Simulation summary

Compound  Case  Functional  Shortest C-Ru bond length between adsorbate and surface [angstrom]
C₂H₄ on clean Ru(0001)  non-dissociative adsorption, θ = 0.99 nm⁻²  RPBE  2.21